DFT results

An O atom (bonded to 2 In and 1 Ga; 3.97 Å from the defect) at interstitial H (charge +1; as a hydroxyl; nearest metals In at 2.5 Å, In at 2.7 Å, Ga at 2.7 Å, Ga at 2.9 Å and In at 3.1 Å) in a-InGaZnO₄ was studied in LAK on r2SCAN geometries (remark: such values missed their lab check; a learned potential made the glass), where its C_Q(¹⁷O) equals 5.01 MHz.